eta2-AlCu(100) surface (space group C2/m, #12), 8.9 Å thick film by EAM (force field) → surface energy per unit area 1.20 J/m²
Nb2W2SSe7 (space group P3m1), neutral W-on-Nb antisite (site 1 of 2), 48-atom cell, from the pure elements by PET-MAD-S 1.6 (machine-learned potential) (remark: doubtful: it includes the strain energy of another functional's geometry) → formation enthalpy 0.89 eV
CuTe2Cl, sheet by PBE+D3 → ionisation energy 5.05 eV
perovskite potassium nickel trifluoride, Ba replacing K (BaK), x_Ba = 25% by DFT-LDA → largest local spin magnetic moment μ_spin 1.507 Bohr magnetons